PBE run on zirconium tantalum tungsten carbide ZrTa2WC4 (space group Cmmm, No. 65), Nb(W), 1 in every 4 substituted finished: density of states within about 0.4 eV of the Fermi level = 0.320 states/eV per atom
PBE run on MAX-phase AlTi2N, neutral C(i), simulation box of 32 atoms finished: density of states within about 0.4 eV of the Fermi level = 0.478 states/eV per atom
LDA run on Au-Ag-In compound AuAg9In2 (space group P4/mmm, No. 123), Pt(Ag) (site 3 of 4), doped with 11.1% platinum finished: density of states within about 0.4 eV of the Fermi level = 0.320 states/eV per atom
PBE run on Ca-Mg-Hf compound CaMg4Hf (space group P-6m2, No. 187) finished: density of states within about 0.4 eV of the Fermi level = 0.961 states/eV per atom
GFN1-xTB (tight binding) run on ZrWS3Se (space group P3m1) (remark: doubtful: it relaxed to a cell whose proportions differ from the given one's by over 8%) finished: density of states within about 0.4 eV of the Fermi level = 0.270 states/eV per atom
PBEsol run on Fe2CoNi (space group P4/mmm) finished: density of states within about 0.4 eV of the Fermi level = 1.088 states/eV per atom, spin polarisation near the Fermi level = -28.13 %, shear modulus (Hill average) = 72.16 GPa, Young's modulus (Hill average) = 190.9 GPa, elastic constant C11 = 214.8 GPa, elastic constant C12 = 132.9 GPa
PBEsol run on Al2Zr4CO (space group P-3m1, No. 164), neutral v(Al), simulation box of 32 atoms finished: density of states within about 0.4 eV of the Fermi level = 0.518 states/eV per atom
r2SCAN run on MoSiC2 (space group P6_3mc, No. 186), Ta(Mo), doped with 12.5% tantalum (remark: doubtful: the average over energy may be far from the value at the Fermi level itself, and can even change the other way) finished: density of states within about 0.4 eV of the Fermi level = 0.392 states/eV per atom